First-principles data

| Compound | Space group | System | Functional | Remark | Barrier to splitting gaseous H2O in RPBE [eV] | Barrier to splitting adsorbed H2O in RPBE [eV] | Transition-state energy for splitting H2O in RPBE [eV] | Energy of H2O's fragments side by side in RPBE [eV] |
|---|---|---|---|---|---|---|---|---|
| Mg6CdBi | P-6m2, no. 187 | (0001) face | RPBE | on (0001), nearest to Bi and Mg | 0.36 | 0.61 | 0.36 | -0.55 |